Computed values

Task: estimate the DFT-LDA result for Hf4In2ScN7 in C2/m, no. 12.
Answer: electronic DOS in a window of about ±0.4 eV centered on the Fermi energy 0.170 states/eV per atom